Relaxed structures from a DFT study of Mn on Ga's site next to a vacancy of Ga in GaN (P63mc)

They can include metastable forms and reference structures, such as a clean host or a free molecule. Learned potentials proposed many of the starting structures, and made any amorphous part.

A periodic cell (Ga148MnN150, charge +1, net moment 2 μB), relaxed in r2SCAN:
299
Lattice="15.919 0 0 -7.9595 13.7863 0 0 0 15.5531" pbc="T T T"
Mn 0.004 1.817 0.007
Ga 6.367 1.838 -0.001
Ga 9.555 1.84 0
Ga 3.192 1.859 0.004
Ga 12.728 1.867 0.011
Ga 4.778 4.596 0
Ga 7.962 4.593 0
Ga 11.148 4.595 0.012
Ga -3.175 7.344 0.011
Ga 3.176 7.347 0.001
Ga 6.366 7.347 0
Ga 9.556 7.345 0.002
Ga -0.006 7.353 0.006
Ga -4.774 10.101 0
Ga -1.592 10.109 0.001
Ga 1.589 10.111 0.001
Ga 4.774 10.104 -0.001
Ga 7.96 10.09 0.001
Ga -6.379 12.831 0.012
Ga 6.38 12.836 0.014
Ga -3.183 12.862 0.002
Ga 0 12.866 0
Ga 3.183 12.866 0.004
Ga -1.604 4.595 0.086
N 0.006 1.624 1.688
N 3.188 1.834 1.946
N 12.731 1.842 1.947
N 1.778 4.71 1.893
N -4.779 10.11 1.95
N 4.775 10.109 1.95
N 6.366 1.836 1.95
N 9.55 1.837 1.95
N -1.651 4.646 1.957
N 4.779 4.592 1.954
N 7.956 4.594 1.952
N 11.134 4.589 1.959
N 6.364 7.349 1.953
N 9.55 7.35 1.953
N -3.188 7.371 1.957
N -0.007 7.37 1.955
N 3.184 7.363 1.953
N -1.595 10.118 1.953
N 1.59 10.116 1.954
N 7.958 10.106 1.952
N -6.359 12.847 1.951
N -3.184 12.866 1.952
N -0.001 12.87 1.952
N 3.182 12.869 1.953
N 6.36 12.852 1.952
Ga 1.626 0.897 2.567
Ga 4.788 0.91 2.595
Ga 7.961 0.918 2.592
Ga 11.137 0.921 2.594
Ga 14.291 0.911 2.564
Ga 3.202 3.655 2.618
Ga 6.375 3.673 2.596
Ga 9.553 3.677 2.594
Ga 12.776 3.698 2.596
Ga -1.587 6.412 2.593
Ga 4.771 6.435 2.594
Ga 7.96 6.432 2.592
Ga 11.152 6.431 2.589
Ga 1.568 6.475 2.611
Ga -3.184 9.192 2.593
Ga -0.007 9.201 2.595
Ga 3.18 9.2 2.594
Ga 6.365 9.186 2.593
Ga 9.553 9.185 2.592
Ga -4.764 11.934 2.596
Ga -1.589 11.949 2.594
Ga 4.763 11.94 2.595
Ga 7.958 11.937 2.595
Ga 1.589 11.951 2.594
N 1.582 0.924 4.507
N 4.77 0.921 4.544
N 7.958 0.921 4.545
N 11.146 0.922 4.544
N 14.335 0.925 4.506
N 6.368 3.675 4.546
N 9.546 3.675 4.547
N 4.773 6.435 4.546
N 7.957 6.434 4.545
N 11.142 6.436 4.545
N -3.187 9.202 4.547
N -0.001 9.198 4.549
N 3.184 9.199 4.545
N 6.365 9.192 4.545
N 9.55 9.193 4.545
N 7.958 11.948 4.542
N -4.776 11.952 4.545
N -1.593 11.953 4.546
N 1.591 11.953 4.546
N 4.774 11.951 4.544
N 3.19 3.675 4.553
N 12.724 3.678 4.55
N -1.597 6.455 4.553
N 1.591 6.452 4.552
N -0.001 3.689 4.797
Ga -0.003 1.809 5.179
Ga 3.181 1.838 5.185
Ga 6.368 1.839 5.187
Ga 9.551 1.841 5.186
Ga 12.734 1.848 5.177
Ga -1.634 4.63 5.175
Ga 1.629 4.63 5.186
Ga 4.786 4.6 5.19
Ga 7.96 4.597 5.186
Ga 11.134 4.599 5.183
Ga -3.191 7.364 5.184
Ga -0.009 7.363 5.194
Ga 3.189 7.366 5.189
Ga 6.368 7.353 5.184
Ga 9.551 7.352 5.183
Ga -4.778 10.111 5.187
Ga -1.594 10.115 5.187
Ga 1.59 10.115 5.187
Ga 4.776 10.112 5.187
Ga 7.959 10.106 5.185
Ga -6.369 12.862 5.175
Ga -3.183 12.868 5.187
Ga -0.001 12.87 5.186
Ga 3.181 12.871 5.186
Ga 6.366 12.865 5.173
N -0.001 1.831 7.137
N 3.179 1.837 7.134
N 6.366 1.839 7.139
N 9.551 1.839 7.138
N 12.738 1.838 7.131
N -1.602 4.604 7.144
N 1.6 4.604 7.145
N 4.776 4.596 7.141
N 7.958 4.596 7.139
N 11.14 4.597 7.139
N -3.188 7.358 7.14
N -0.001 7.357 7.146
N 3.184 7.357 7.14
N 6.367 7.353 7.137
N 9.549 7.354 7.137
N -4.779 10.113 7.139
N -1.594 10.113 7.14
N 1.592 10.113 7.139
N 4.776 10.112 7.138
N 7.958 10.112 7.137
N -6.369 12.871 7.128
N -3.186 12.869 7.139
N -0.001 12.869 7.139
N 3.184 12.869 7.138
N 6.367 12.871 7.126
Ga 1.594 0.915 7.776
Ga 4.776 0.919 7.776
Ga 7.96 0.92 7.777
Ga 11.143 0.92 7.774
Ga 14.32 0.917 7.774
Ga -0.004 3.684 7.76
Ga 3.187 3.676 7.78
Ga 6.369 3.677 7.779
Ga 9.55 3.678 7.777
Ga 12.73 3.677 7.775
Ga -1.597 6.443 7.78
Ga 1.592 6.444 7.783
Ga 4.776 6.436 7.778
Ga 7.959 6.434 7.777
Ga 11.141 6.436 7.776
Ga -3.186 9.194 7.778
Ga -0.001 9.197 7.779
Ga 3.183 9.195 7.778
Ga 6.367 9.191 7.776
Ga 9.55 9.19 7.776
Ga -4.777 11.948 7.774
Ga -1.592 11.949 7.777
Ga 4.775 11.949 7.773
Ga 7.958 11.949 7.769
Ga 1.591 11.95 7.777
N 1.593 0.916 9.729
N 4.774 0.92 9.731
N 7.959 0.92 9.731
N 11.145 0.92 9.73
N 14.325 0.917 9.729
N -0.001 3.678 9.72
N 3.182 3.674 9.736
N 6.367 3.676 9.732
N 9.551 3.676 9.731
N 12.736 3.674 9.733
N -1.593 6.433 9.734
N 1.591 6.433 9.736
N 4.775 6.433 9.731
N 7.959 6.433 9.73
N 11.143 6.433 9.73
N -3.184 9.191 9.732
N -0.001 9.193 9.731
N 3.183 9.192 9.731
N 6.366 9.19 9.73
N 9.551 9.19 9.73
N -4.778 11.948 9.73
N -1.593 11.949 9.73
N 1.592 11.949 9.73
N 4.777 11.949 9.729
N 7.959 11.948 9.727
Ga -0.001 1.841 10.341
Ga 3.185 1.836 10.365
Ga 6.369 1.838 10.368
Ga 9.551 1.839 10.368
Ga 12.733 1.839 10.366
Ga -1.592 4.596 10.364
Ga 1.588 4.596 10.365
Ga 4.778 4.597 10.367
Ga 7.96 4.596 10.369
Ga 11.142 4.597 10.368
Ga -3.186 7.353 10.37
Ga -0.003 7.356 10.368
Ga 3.185 7.354 10.369
Ga 6.368 7.351 10.368
Ga 9.551 7.35 10.368
Ga -4.776 10.107 10.367
Ga -1.593 10.11 10.369
Ga 1.591 10.111 10.369
Ga 4.775 10.109 10.367
Ga 7.959 10.105 10.364
Ga -6.368 12.862 10.363
Ga -3.183 12.865 10.366
Ga 0 12.867 10.368
Ga 3.183 12.867 10.366
Ga 6.367 12.863 10.363
N 0 1.837 12.301
N 3.176 1.832 12.33
N 6.365 1.836 12.324
N 9.555 1.836 12.323
N 12.744 1.835 12.331
N -1.584 4.588 12.328
N 1.583 4.588 12.332
N 4.774 4.593 12.321
N 7.96 4.593 12.323
N 11.147 4.592 12.322
N -3.181 7.348 12.324
N 3.182 7.35 12.323
N 6.367 7.349 12.322
N 9.553 7.349 12.323
N -0.002 7.353 12.32
N -4.776 10.108 12.322
N -1.593 10.109 12.322
N 1.591 10.11 12.322
N 4.776 10.11 12.323
N 7.959 10.106 12.32
N -6.37 12.866 12.327
N -3.185 12.865 12.321
N 0 12.867 12.322
N 3.185 12.867 12.321
N 6.37 12.867 12.328
Ga 1.581 0.917 12.921
Ga 14.338 0.919 12.923
Ga -0.005 3.663 12.942
Ga 4.777 0.913 12.955
Ga 7.961 0.918 12.958
Ga 11.144 0.916 12.957
Ga 3.187 3.677 12.951
Ga 6.369 3.675 12.959
Ga 9.554 3.676 12.961
Ga 12.736 3.681 12.965
Ga -1.589 6.431 12.966
Ga 1.587 6.438 12.954
Ga 4.775 6.433 12.96
Ga 7.96 6.431 12.961
Ga 11.146 6.431 12.964
Ga -3.182 9.186 12.96
Ga -0.001 9.191 12.961
Ga 3.181 9.19 12.959
Ga 6.366 9.186 12.958
Ga 9.553 9.185 12.959
Ga -4.772 11.943 12.956
Ga -1.59 11.946 12.959
Ga 1.591 11.947 12.959
Ga 4.772 11.945 12.956
Ga 7.959 11.936 12.957
N 1.511 0.942 14.928
N 4.755 0.917 14.913
N 7.96 0.919 14.913
N 11.166 0.918 14.913
N 14.415 0.946 14.93
N 3.18 3.672 14.903
N 6.364 3.673 14.913
N 9.556 3.674 14.914
N 12.746 3.676 14.91
N -1.578 6.414 14.912
N 1.578 6.42 14.905
N 4.769 6.43 14.915
N 7.959 6.431 14.914
N 11.149 6.429 14.916
N -3.181 9.187 14.913
N 0 9.19 14.914
N 3.181 9.188 14.913
N 6.365 9.187 14.912
N 9.553 9.186 14.912
N 7.959 11.936 14.911
N -4.782 11.956 14.912
N -1.594 11.95 14.913
N 1.595 11.951 14.913
N 4.783 11.958 14.912
N 0 3.577 14.957
Ga 1.592 4.588 15.546

A periodic cell (Ga148MnN150, net moment 5 μB), relaxed in r2SCAN:
299
Lattice="15.919 0 0 -7.9595 13.7863 0 0 0 15.5531" pbc="T T T"
Mn -0.001 1.834 0.019
Ga 6.373 1.839 -0.001
Ga 9.544 1.839 -0.001
Ga -1.592 4.579 0.012
Ga 1.591 4.579 0.012
Ga 4.774 4.596 0.003
Ga 7.959 4.597 -0.001
Ga 11.143 4.596 0.003
Ga -3.177 7.344 0.003
Ga -0.001 7.346 0.001
Ga 3.176 7.344 0.003
Ga 6.365 7.353 0
Ga 9.552 7.353 0
Ga -4.773 10.105 -0.001
Ga -1.591 10.106 0
Ga 1.59 10.106 0
Ga 4.771 10.105 -0.001
Ga 7.959 10.111 -0.001
Ga -6.364 12.865 0.005
Ga 6.363 12.865 0.005
N -0.001 1.567 1.727
N 3.201 1.836 1.947
N 12.717 1.836 1.947
N -1.739 4.686 1.909
N 1.738 4.686 1.909
N 6.371 1.838 1.953
N 9.546 1.838 1.953
N 4.783 4.592 1.956
N 7.959 4.596 1.952
N 11.135 4.592 1.956
N -3.186 7.363 1.955
N -0.001 7.365 1.954
N 3.184 7.363 1.955
N 6.366 7.351 1.953
N 9.552 7.351 1.953
N -4.774 10.103 1.951
N -1.592 10.113 1.953
N 1.591 10.113 1.953
N 4.772 10.103 1.951
N 7.959 10.106 1.951
N -6.35 12.84 1.952
N 6.349 12.84 1.952
N -3.18 12.865 1.952
N -0.001 12.868 1.952
N 3.178 12.865 1.952
Ga 1.621 0.909 2.556
Ga 4.785 0.914 2.593
Ga 7.959 0.917 2.593
Ga 11.132 0.914 2.593
Ga 14.296 0.909 2.556
Ga 3.181 3.662 2.608
Ga 6.371 3.674 2.594
Ga 9.547 3.674 2.594
Ga 12.736 3.662 2.608
Ga -1.578 6.446 2.607
Ga 1.577 6.446 2.607
Ga 4.77 6.432 2.591
Ga 7.959 6.434 2.591
Ga 11.148 6.432 2.591
Ga -3.182 9.193 2.594
Ga -0.001 9.197 2.594
Ga 3.181 9.193 2.594
Ga 6.366 9.189 2.59
Ga 9.552 9.189 2.59
Ga -4.765 11.936 2.592
Ga -1.59 11.948 2.592
Ga 1.588 11.948 2.592
Ga 4.763 11.936 2.592
Ga 7.959 11.947 2.585
N 1.588 0.922 4.508
N 4.775 0.919 4.545
N 7.959 0.919 4.546
N 11.143 0.919 4.545
N 14.33 0.922 4.508
N 6.37 3.676 4.547
N 9.548 3.676 4.547
N 4.775 6.435 4.546
N 7.959 6.435 4.545
N 11.142 6.435 4.546
N -3.186 9.197 4.547
N -0.001 9.196 4.548
N 3.184 9.197 4.547
N 6.367 9.193 4.544
N 9.551 9.193 4.544
N -4.774 11.949 4.545
N 4.772 11.949 4.545
N 7.959 11.948 4.538
N -1.592 11.95 4.545
N 1.59 11.95 4.545
N 3.192 3.676 4.551
N 12.725 3.676 4.551
N -1.595 6.451 4.552
N 1.594 6.451 4.552
N -0.001 3.692 4.717
Ga -0.001 1.836 5.147
Ga 3.179 1.839 5.177
Ga 6.367 1.839 5.185
Ga 9.551 1.839 5.185
Ga 12.739 1.839 5.177
Ga -1.606 4.611 5.166
Ga 1.604 4.611 5.166
Ga 4.78 4.598 5.185
Ga 7.959 4.597 5.185
Ga 11.137 4.598 5.185
Ga -3.188 7.36 5.186
Ga -0.001 7.358 5.192
Ga 3.187 7.36 5.186
Ga 6.367 7.354 5.183
Ga 9.55 7.354 5.183
Ga -4.778 10.112 5.185
Ga -1.593 10.113 5.186
Ga 1.591 10.113 5.186
Ga 4.776 10.112 5.185
Ga 7.959 10.111 5.181
Ga -6.369 12.87 5.169
Ga -3.183 12.868 5.185
Ga -0.001 12.868 5.185
Ga 3.182 12.868 5.185
Ga 6.368 12.87 5.169
N -0.001 1.832 7.123
N 3.181 1.837 7.131
N 6.367 1.839 7.138
N 9.551 1.839 7.138
N 12.737 1.837 7.131
N -1.602 4.604 7.139
N 1.601 4.604 7.139
N 4.778 4.597 7.138
N 7.959 4.597 7.138
N 11.14 4.597 7.138
N -3.187 7.357 7.14
N -0.001 7.356 7.144
N 3.186 7.357 7.14
N 6.368 7.355 7.137
N 9.55 7.355 7.137
N -4.778 10.112 7.138
N -1.593 10.112 7.139
N 1.592 10.112 7.139
N 4.776 10.112 7.138
N 7.959 10.113 7.135
N -6.368 12.87 7.125
N -3.184 12.868 7.137
N -0.001 12.868 7.138
N 3.183 12.868 7.137
N 6.367 12.87 7.125
Ga 1.59 0.92 7.769
Ga 4.774 0.92 7.773
Ga 7.959 0.92 7.776
Ga 11.144 0.92 7.773
Ga 14.328 0.92 7.769
Ga -0.001 3.679 7.75
Ga 3.185 3.677 7.772
Ga 6.368 3.678 7.776
Ga 9.55 3.678 7.776
Ga 12.733 3.677 7.772
Ga -1.595 6.437 7.777
Ga 1.594 6.437 7.777
Ga 4.776 6.436 7.776
Ga 7.959 6.435 7.776
Ga 11.142 6.436 7.776
Ga -3.186 9.194 7.777
Ga -0.001 9.194 7.778
Ga 3.184 9.194 7.777
Ga 6.368 9.193 7.776
Ga 9.55 9.193 7.776
Ga -1.593 11.949 7.777
Ga 1.591 11.949 7.777
Ga -4.778 11.951 7.773
Ga 4.777 11.951 7.773
Ga 7.959 11.952 7.768
N 1.592 0.919 9.725
N 4.775 0.919 9.727
N 7.959 0.919 9.729
N 11.143 0.919 9.727
N 14.326 0.919 9.725
N -0.001 3.673 9.717
N 3.184 3.675 9.728
N 6.368 3.677 9.729
N 9.55 3.677 9.729
N 12.733 3.675 9.728
N -1.593 6.433 9.732
N 1.592 6.433 9.732
N 4.776 6.434 9.729
N 7.959 6.435 9.73
N 11.142 6.434 9.729
N -3.185 9.191 9.731
N -0.001 9.192 9.731
N 3.183 9.191 9.731
N 6.367 9.192 9.729
N 9.55 9.192 9.729
N -4.778 11.949 9.727
N -1.593 11.948 9.73
N 1.591 11.948 9.73
N 4.777 11.949 9.727
N 7.959 11.951 9.725
Ga -0.001 1.837 10.359
Ga 3.184 1.838 10.364
Ga 6.367 1.839 10.366
Ga 9.55 1.839 10.366
Ga 12.734 1.838 10.364
Ga -1.59 4.592 10.361
Ga 1.589 4.592 10.361
Ga 4.776 4.596 10.366
Ga 7.959 4.596 10.369
Ga 11.142 4.596 10.366
Ga -3.185 7.353 10.368
Ga -0.001 7.353 10.366
Ga 3.184 7.353 10.368
Ga 6.367 7.354 10.369
Ga 9.55 7.354 10.369
Ga -4.777 10.111 10.367
Ga -1.593 10.11 10.369
Ga 1.591 10.11 10.369
Ga 4.775 10.111 10.367
Ga 7.959 10.112 10.367
Ga -6.369 12.868 10.367
Ga -3.185 12.867 10.366
Ga -0.001 12.867 10.368
Ga 3.183 12.867 10.366
Ga 6.367 12.868 10.367
N -0.001 1.829 12.319
N 3.185 1.837 12.319
N 6.368 1.839 12.319
N 9.55 1.839 12.319
N 12.733 1.837 12.319
N -1.589 4.588 12.322
N 1.587 4.588 12.322
N 4.775 4.596 12.319
N 7.959 4.596 12.322
N 11.142 4.596 12.319
N -3.183 7.349 12.321
N 3.182 7.349 12.321
N -0.001 7.351 12.318
N 6.366 7.353 12.322
N 9.551 7.353 12.322
N -4.775 10.109 12.321
N -1.592 10.108 12.322
N 1.591 10.108 12.322
N 4.774 10.109 12.321
N 7.959 10.112 12.321
N -6.368 12.868 12.324
N -3.184 12.866 12.319
N -0.001 12.867 12.321
N 3.182 12.866 12.319
N 6.366 12.868 12.324
Ga -0.001 3.663 12.946
Ga 1.597 0.918 12.96
Ga 4.779 0.917 12.959
Ga 7.959 0.919 12.959
Ga 11.139 0.917 12.959
Ga 14.32 0.918 12.96
Ga 3.186 3.675 12.957
Ga 6.367 3.677 12.96
Ga 9.55 3.677 12.96
Ga 12.731 3.675 12.957
Ga -1.59 6.43 12.958
Ga 1.589 6.43 12.958
Ga 4.775 6.433 12.962
Ga 7.959 6.434 12.961
Ga 11.143 6.433 12.962
Ga -3.183 9.188 12.96
Ga -0.001 9.188 12.961
Ga 3.182 9.188 12.96
Ga 6.367 9.191 12.96
Ga 9.551 9.191 12.96
Ga -4.774 11.946 12.96
Ga -1.592 11.946 12.96
Ga 1.59 11.946 12.96
Ga 4.772 11.946 12.96
Ga 7.959 11.949 12.962
N 1.621 0.927 14.923
N 4.79 0.916 14.911
N 7.959 0.917 14.911
N 11.128 0.916 14.911
N 14.297 0.927 14.923
N -0.001 3.632 14.931
N 3.188 3.674 14.905
N 6.367 3.677 14.913
N 9.55 3.677 14.913
N 12.729 3.674 14.905
N -1.585 6.421 14.907
N 1.584 6.421 14.907
N 4.773 6.433 14.915
N 7.959 6.435 14.914
N 11.145 6.433 14.915
N -3.181 9.184 14.913
N -0.001 9.185 14.913
N 3.18 9.184 14.913
N 6.367 9.192 14.913
N 9.551 9.192 14.913
N -4.773 11.944 14.912
N -1.591 11.944 14.912
N 1.59 11.944 14.912
N 4.771 11.944 14.912
N 7.959 11.954 14.914
Ga 3.206 1.844 15.55
Ga 12.711 1.844 15.55
Ga -3.181 12.865 15.551
Ga -0.001 12.865 15.551
Ga 3.179 12.865 15.551

A periodic cell (Ga148MnN150, charge -1, net moment 2 μB), relaxed in r2SCAN:
299
Lattice="15.919 0 0 -7.9595 13.7863 0 0 0 15.5531" pbc="T T T"
Mn 0.005 1.835 0.023
Ga 6.347 1.834 0.015
Ga 9.543 1.836 0.002
Ga 12.735 1.833 0.008
Ga -1.588 4.598 0.008
Ga 1.614 4.609 0
Ga 4.771 4.592 0.013
Ga 7.956 4.593 0.004
Ga 11.145 4.594 0.002
Ga -3.187 7.36 0.002
Ga 0 7.357 0.001
Ga 3.188 7.357 0.001
Ga 6.367 7.352 0.003
Ga 9.551 7.357 0.004
Ga -4.783 10.129 0.015
Ga -1.598 10.116 0.003
Ga 1.588 10.112 0
Ga 4.774 10.104 0.001
Ga 7.959 10.115 0.013
Ga 6.366 12.841 0
Ga -3.199 12.875 0.009
Ga -0.009 12.869 0.003
Ga 3.18 12.864 0.001
Ga 3.169 1.849 0.081
Ga -6.385 12.875 0.081
N -0.243 1.978 1.728
N 3.29 1.915 1.942
N 1.605 4.617 1.948
N -6.381 12.736 1.942
N 6.355 12.844 1.948
N 6.39 1.832 1.96
N 9.55 1.837 1.954
N 12.706 1.832 1.955
N -1.601 4.623 1.955
N 4.79 4.628 1.959
N 7.962 4.595 1.956
N 11.145 4.594 1.954
N -3.183 7.354 1.954
N 0.002 7.36 1.954
N 3.186 7.361 1.955
N 6.368 7.352 1.954
N 9.553 7.35 1.956
N -4.76 10.093 1.96
N -1.589 10.111 1.955
N 1.591 10.11 1.953
N 4.769 10.104 1.955
N 7.938 10.081 1.959
N -3.18 12.865 1.956
N 0.001 12.864 1.955
N 3.178 12.862 1.954
Ga 4.734 0.931 2.581
Ga 7.957 0.918 2.592
Ga 11.13 0.913 2.592
Ga 14.313 0.887 2.551
Ga 0.021 3.704 2.551
Ga 3.192 3.651 2.584
Ga 6.358 3.67 2.584
Ga 9.55 3.675 2.59
Ga 12.74 3.673 2.584
Ga -1.593 6.447 2.592
Ga 1.597 6.441 2.591
Ga 4.78 6.44 2.594
Ga 7.959 6.434 2.59
Ga 11.144 6.435 2.59
Ga -3.184 9.193 2.592
Ga -0.002 9.196 2.592
Ga 3.181 9.192 2.594
Ga 6.364 9.184 2.594
Ga 9.552 9.202 2.584
Ga 1.587 11.947 2.592
Ga 4.771 11.939 2.591
Ga -4.807 11.978 2.581
Ga -1.603 11.954 2.591
Ga 7.985 11.954 2.584
N 4.793 0.914 4.548
N 7.968 0.916 4.549
N 11.143 0.915 4.547
N 14.33 0.918 4.508
N 0.002 3.674 4.508
N 3.192 3.692 4.549
N 6.371 3.677 4.545
N 9.554 3.675 4.546
N 12.737 3.675 4.54
N -1.589 6.436 4.547
N 1.591 6.436 4.547
N 7.96 6.433 4.547
N 11.146 6.431 4.546
N -3.177 9.185 4.549
N 0.001 9.191 4.548
N 3.182 9.192 4.549
N 9.552 9.188 4.545
N -4.763 11.935 4.548
N -1.589 11.946 4.549
N 1.592 11.946 4.548
N 4.774 11.947 4.547
N 7.949 11.933 4.549
N 4.777 6.441 4.55
N 6.362 9.186 4.55
N 1.599 0.915 4.775
Ga -0.02 1.849 5.156
Ga 6.373 1.836 5.178
Ga 9.553 1.837 5.185
Ga 12.737 1.835 5.167
Ga 3.219 1.854 5.152
Ga -1.588 4.595 5.167
Ga 1.598 4.591 5.171
Ga 4.78 4.601 5.18
Ga 7.96 4.594 5.18
Ga 11.145 4.594 5.181
Ga -3.182 7.351 5.185
Ga 0.002 7.354 5.184
Ga 3.185 7.353 5.185
Ga 6.369 7.352 5.186
Ga 9.553 7.353 5.18
Ga -4.772 10.106 5.178
Ga -1.592 10.111 5.184
Ga 1.591 10.11 5.185
Ga 4.776 10.109 5.185
Ga 7.957 10.103 5.18
Ga -6.364 12.829 5.152
Ga -3.186 12.868 5.179
Ga -0.001 12.866 5.184
Ga 3.183 12.865 5.184
Ga 6.374 12.864 5.171
N -0.009 1.843 7.128
N 3.194 1.844 7.134
N 6.373 1.839 7.137
N 9.554 1.838 7.14
N 12.737 1.836 7.126
N -1.589 4.594 7.126
N 1.589 4.595 7.13
N 4.779 4.598 7.138
N 7.962 4.595 7.137
N 11.146 4.594 7.136
N -3.183 7.35 7.14
N 0 7.353 7.139
N 3.184 7.353 7.14
N 6.369 7.351 7.141
N 9.553 7.35 7.137
N -4.774 10.105 7.137
N -1.591 10.109 7.14
N 1.591 10.11 7.14
N 4.775 10.109 7.14
N 7.959 10.105 7.138
N -6.368 12.855 7.134
N -3.182 12.866 7.14
N 0.001 12.867 7.14
N 3.183 12.866 7.139
N 6.366 12.869 7.13
Ga 1.595 0.917 7.748
Ga 4.778 0.919 7.772
Ga 7.96 0.919 7.776
Ga 11.145 0.919 7.773
Ga 14.327 0.918 7.772
Ga 0.001 3.677 7.772
Ga 3.185 3.677 7.769
Ga 6.369 3.676 7.774
Ga 9.553 3.676 7.776
Ga 12.739 3.674 7.769
Ga -1.591 6.431 7.773
Ga 1.592 6.432 7.773
Ga 4.777 6.433 7.777
Ga 7.961 6.432 7.776
Ga 11.144 6.432 7.776
Ga -3.184 9.19 7.776
Ga -0.001 9.191 7.778
Ga 3.183 9.191 7.777
Ga 6.368 9.189 7.777
Ga 9.553 9.19 7.774
Ga -4.775 11.945 7.772
Ga -1.593 11.949 7.776
Ga 1.591 11.948 7.778
Ga 4.777 11.949 7.773
Ga 7.96 11.946 7.769
N 1.589 0.921 9.714
N 4.774 0.92 9.728
N 7.959 0.919 9.73
N 11.144 0.92 9.728
N 14.326 0.919 9.726
N -0.001 3.677 9.726
N 3.183 3.678 9.726
N 6.368 3.677 9.729
N 9.552 3.676 9.73
N 12.737 3.675 9.726
N -1.592 6.432 9.728
N 1.591 6.434 9.727
N 4.776 6.434 9.73
N 7.96 6.433 9.731
N 11.143 6.432 9.73
N -3.185 9.191 9.73
N -0.001 9.191 9.731
N 3.182 9.191 9.73
N 6.367 9.19 9.73
N 9.551 9.19 9.729
N -4.778 11.949 9.728
N -1.593 11.948 9.73
N 1.591 11.949 9.731
N 4.775 11.948 9.727
N 7.957 11.948 9.726
Ga 0.001 1.837 10.363
Ga 3.179 1.837 10.364
Ga 6.364 1.838 10.37
Ga 9.55 1.838 10.37
Ga 12.736 1.837 10.37
Ga -1.591 4.595 10.37
Ga 1.593 4.596 10.367
Ga 4.775 4.595 10.368
Ga 7.959 4.595 10.371
Ga 11.145 4.594 10.369
Ga -3.184 7.353 10.37
Ga 0 7.353 10.368
Ga 3.184 7.352 10.368
Ga 6.368 7.352 10.37
Ga 9.551 7.353 10.371
Ga -4.778 10.112 10.37
Ga -1.594 10.112 10.371
Ga 1.591 10.11 10.37
Ga 4.776 10.11 10.368
Ga 7.96 10.11 10.368
Ga -6.37 12.872 10.364
Ga -3.187 12.869 10.369
Ga -0.003 12.868 10.371
Ga 3.183 12.867 10.368
Ga 6.368 12.866 10.367
N -0.007 1.842 12.32
N 3.173 1.838 12.319
N 6.362 1.839 12.321
N 9.549 1.838 12.322
N 12.735 1.837 12.325
N -1.591 4.596 12.325
N 1.591 4.598 12.318
N 4.775 4.595 12.318
N 7.959 4.595 12.323
N 11.145 4.594 12.323
N -3.185 7.355 12.322
N -0.001 7.355 12.321
N 3.184 7.354 12.319
N 6.368 7.352 12.322
N 9.551 7.353 12.323
N -4.78 10.114 12.321
N -1.595 10.112 12.322
N 1.59 10.111 12.322
N 4.775 10.109 12.319
N 7.959 10.11 12.318
N -6.373 12.876 12.319
N -3.189 12.87 12.317
N -0.004 12.868 12.322
N 3.181 12.867 12.321
N 6.365 12.866 12.318
Ga 1.584 0.923 12.968
Ga 4.766 0.921 12.97
Ga 7.952 0.921 12.965
Ga 11.14 0.918 12.964
Ga 14.326 0.913 12.965
Ga 0.004 3.68 12.965
Ga 3.184 3.675 12.968
Ga 6.364 3.675 12.967
Ga 9.55 3.676 12.964
Ga 12.736 3.675 12.966
Ga -1.593 6.437 12.964
Ga 1.592 6.436 12.962
Ga 4.775 6.432 12.964
Ga 7.959 6.434 12.965
Ga 11.143 6.435 12.964
Ga -3.189 9.196 12.965
Ga -0.004 9.194 12.963
Ga 3.183 9.191 12.961
Ga 6.369 9.192 12.964
Ga 9.551 9.194 12.967
Ga 1.587 11.95 12.963
Ga 4.773 11.946 12.962
Ga 7.96 11.948 12.968
Ga -4.782 11.956 12.97
Ga -1.6 11.952 12.965
N 1.554 0.94 14.935
N 4.758 0.92 14.909
N 7.951 0.92 14.914
N 11.138 0.918 14.914
N 14.316 0.888 14.922
N 0.021 3.701 14.922
N 3.184 3.684 14.904
N 6.366 3.675 14.917
N 9.552 3.676 14.915
N 12.741 3.673 14.917
N -1.594 6.439 14.914
N 4.776 6.435 14.913
N 7.961 6.433 14.916
N 11.144 6.433 14.915
N 1.595 6.45 14.911
N -3.19 9.197 14.914
N -0.005 9.195 14.914
N 3.18 9.193 14.912
N 6.366 9.189 14.913
N 9.551 9.193 14.917
N 1.586 11.95 14.914
N 4.763 11.936 14.911
N 7.953 11.943 14.904
N -4.786 11.962 14.909
N -1.599 11.952 14.915
